DFT results

Q: What does DFT-r2SCAN give for substitutional Ca on the Al site at a pure-screw threading dislocation (b = c) in aluminum nitride (No. 186) (b = [0001], line direction [0001], lowest-energy core found, one defect every 10.0 Å along the line)?
A: The nearest-neighbour distance of Ca in the bulk, charge state -1 is 2.20 Å and the Löwdin partial charge of Ca in the bulk for the -1 charge state is 1.84 e.